Computed values

Formula & System & Functional & Remark & Hf 4f7/2 BE shift from Hf with 4 bonded I neighbors in HfI4 vapor [eV] \\
\hline
hydroxylated (-111) face of monoclinic-phase HfO2 bearing 2.3 terminal and 2.3 bridging OH groups per square nanometer & Hf atom (in HfI3; bonded to 3 I, and to 3 O of the surface) of the adsorbed product of the step O-H* + HfI4 → O-HfI3* + HI, coverage 0.76 per nm² & HSE06 ΔSCF on r²SCAN+rVV10 geometries & not checked against measurements; the product may have lower forms; less sure for a transition metal in a compound & -1.65 \\